crystal, symmetry, case, theory, formation energy [eV]
Ga6InAlN8, P-42m, "neutral N vacancy (next to 1 Al and 3 Ga), 32-atom cell, from the pure elements", GGA-PBEsol, 4.1
ordered HfGe0.5Si0.5O4, I-4, "neutral V_Hf (site 2 of 2), 24-atom supercell, referenced to the pure elements", MACE-MPA-0 (machine-learned potential), 16.7